CoSiZr4 [P4/mcc, tetragonal] by r2SCAN => plasma energy ħω_p 2.54 eV, √⟨v_F²⟩ 2.29 ×10⁵ m/s, figure of merit ρ_0λ 19.5 ×10⁻¹⁶ Ω m², lowest plasma frequency ω_p 2.26 eV, max. plasma freq. 3.03 eV, resistivity × MFP along the best axis 14.5 ×10⁻¹⁶ Ω m²
Al4Ca2Pt3Si [P-4m2, tetragonal] by r2SCAN => Pt 5d orbital occupancy per atom 9.2, band center ε_5d − E_F of occupied Pt states -3.94 eV, Al 3p orbital occupancy per atom 2.3, band center ε_3p − E_F of occupied Al states -3.62 eV, Si 3p orbital occupancy per atom 3.1, band center ε_3p − E_F of occupied Si states -3.82 eV
AsNaO4Rb2 [P2_1/m, monoclinic] by r2SCAN => energy above hull (E_hull) 0.0 meV per atom, E_coh 3.98 eV/atom, mass density 3.96 g cm⁻³
AgMnS2 [C2/m, monoclinic] by r2SCAN => d_NN(Mn–S) 2.36 Å, d_NN(Ag–S) 2.37 Å
FeNi4Rh [P6/mmm, hexagonal] by r2SCAN => E_form -0.02 eV/atom
CoOsP2Rb [I-4m2, tetragonal] by r2SCAN => d_NN(Co–P) 2.27 Å, d_NN(Os–P) 2.27 Å, d_NN(Rb–P) 3.51 Å
AgF6Li2Sc [R3, rhombohedral] by r2SCAN shifted to the HSE06 gap => photon energy hν at the 1 per micron onset of direct absorption 6.21 eV, calculated absorption onset relative to the band gap 0.83 eV, photon energy hν at the 10 per micron onset of direct absorption 6.65 eV, optical absorption coefficient for vertical transitions at a wavelength of 589 nm 0.00 per μm, η_max of an ideal 0.5 μm thick solar cell (direct transitions only) 0.0 %
BaCaZr2O6 [Cmmm] by r2SCAN => shear modulus G 93.2 GPa, Young modulus 233 GPa, Poisson's ratio 0.25, mass density 5.35 g cm⁻³, bulk modulus 155 GPa, universal elastic anisotropy index 0.15
BiBr6Li2Tl [R-3, rhombohedral] by r2SCAN+rVV10 => energy above hull (E_hull) 33 meV per atom, E_coh 2.90 eV/atom, mass density 4.63 g cm⁻³, SOC-corrected formation energy -1.137 eV/atom
ErRu2Si2 [I4/mmm, tetragonal] by r2SCAN (remark: 4f levels left out) => calculated band gap 0.00 eV
Co2InNb [P4/mmm, tetragonal] by r2SCAN => In 5p orbital occupancy per atom 2.5, band center ε_5p − E_F of occupied In states -3.93 eV
AuIrSc2 [P4/mmm, tetragonal] by r2SCAN => 450 nm reflectance 32 %, 550 nm reflectance 41 %, 633 nm reflectance 52 %, 650 nm reflectance 54 %
CuTa [Pmmn, orthorhombic] by r2SCAN => E_form 0.09 eV/atom
GeNi12Sn3 [P4/mmm, tetragonal] by r2SCAN => Ge 4s orbital occupancy per atom 1.5, band center ε_4s − E_F of occupied Ge states -9.75 eV, Ge 4p orbital occupancy per atom 3.0, band center ε_4p − E_F of occupied Ge states -4.89 eV
pyrochlore Cu2F6Hg2S by HSE06 => calculated band gap 2.61 eV
C2H4LiN5O6 [C2/c, monoclinic] by r2SCAN+rVV10 => electron band mass 4.60 mₑ
K3Na3ScBr8 [R-3m] by r2SCAN+rVV10 => spontaneous magnetization 0.025 T
Al2Ga2Pr [I4/mmm, tetragonal] by r2SCAN => real permittivity ε′ at 633 nm -3.5, ε″(633 nm) 26
BaGa2Sb2 [Pnma] by r2SCAN+rVV10 => electron band mass 0.35 mₑ
Au3Ca2Ga4Zn [P-4m2, tetragonal] by r2SCAN => average Bader volume per Ca atom 14.4 Å^3, average Bader volume per Au atom 27.6 Å^3, average Bader volume per Zn atom 17.3 Å^3, average Bader volume per Ga atom 17.5 Å^3
AlCoGa2 [Cmcm, orthorhombic] by r2SCAN => average Bader charge of Co -1.35 e, average Bader charge of Ga -0.07 e, average Bader charge of Al 1.49 e
La4S2SeTe [P2/m, monoclinic] by r2SCAN+rVV10 => bulk modulus B_0 75 GPa
Ca2LaNi9 [R-3m] by r2SCAN => Ni–Ni nearest-neighbor distance 2.43 Å, d_NN(La–Ni) 2.88 Å, d_NN(Ca–Ni) 2.89 Å
Ga7In2 [P-31m, trigonal] by r2SCAN => bulk modulus B_0 52 GPa